First-principles data

Within SevenNet-l3i5 (machine-learned potential), Co2RhNi3Mg6 [Immm] is found to have a formation energy of -0.11 eV per atom.
BeCdGeO4 [I-4] was studied in r²SCAN+D3(BJ) (remark: doubtful: it includes the strain energy of another functional's geometry), where its formation energy equals -2.03 eV per atom.
ordered PbGe0.5Si0.5Se4 [C2/m] was studied in DFT (r2SCAN), where its formation energy equals -0.18 eV per atom.
Within DFT (PBEsol), NiV2O6 [C2/m] is found to have a formation energy of -1.99 eV per atom.
Within rVV10, Sn2CrMoS8 [P3m1] (remark: not the ground state) is found to have a formation energy of -0.41 eV per atom.
Within RPA@r²SCAN, MgZnHfO4 [Cm] is found to have a formation energy of -2.91 eV per atom.
Be2Hg2ZnS5 [I-4m2] was studied in DFT (r2SCAN), where its formation energy equals -0.71 eV per atom.
Within DFT (PBEsol), HgAlTeBr [P3m1] is found to have a formation energy of -0.50 eV per atom.
Within vdW-DF-cx, Au2Sn3In [P-6m2] (remark: doubtful: it includes the strain energy of another functional's geometry) is found to have a formation energy of -0.06 eV per atom.
Mg5CdS6 [C2/m] was studied in DFT (r2SCAN), where its formation energy equals -1.53 eV per atom.
Within DFT (r2SCAN), ordered Hg0.4Zn0.6S [R3m] is found to have a formation energy of -0.65 eV per atom.
Within DFT (LDA), ordered Ba2Si0.5Ge0.5S2Se2 [Pm] (remark: doubtful: it includes the strain energy of another functional's geometry) is found to have a formation energy of -1.55 eV per atom.
Sc2CS [R3m] was studied in vdW-DF, where its formation energy equals -1.48 eV per atom.
Within optB88-vdW, BaMgAl3 [I-4m2] is found to have a formation energy of -0.35 eV per atom.
Within DFT (r2SCAN), WS3 [P4/nmm] is found to have a formation energy of -0.17 eV per atom.
NbIr [P2/m] was studied in DFT (r2SCAN), where its formation energy equals -0.56 eV per atom.
Within r²SCAN+rVV10, ordered Sn0.5Ge0.25Si0.25O2 [C2/m] is found to have a formation energy of -2.10 eV per atom.
Li2HgCl3I [P1] was studied in PET-OMat-S (machine-learned potential), where its formation energy equals -1.33 eV per atom.
Mg6GaSn [P4/mmm] was studied in hybrid DFT (HSE06), where its formation energy equals -0.11 eV per atom.
Within MACE-MPA-0 (machine-learned potential), Sr4Sn4AsP3 [Cm] is found to have a formation energy of -0.60 eV per atom.
Within DFT (PBEsol), IrRhIn2 [Fm-3m] is found to have a formation energy of -0.24 eV per atom.
NaAgGa2Te4 [I-4] was studied in DFT (PBEsol), where its formation energy equals -0.35 eV per atom.
C5Si3 [Pm] was studied in hybrid DFT (HSE06), where its formation energy equals 0.13 eV per atom.
When Ca2SiO4 (beta, P21/c) is measured, the formation enthalpy is -2307.5 kJ/mol. Within DFT (r2SCAN), Ca2SiO4 [Pbam] is found to have a formation energy of -3.03 eV per atom.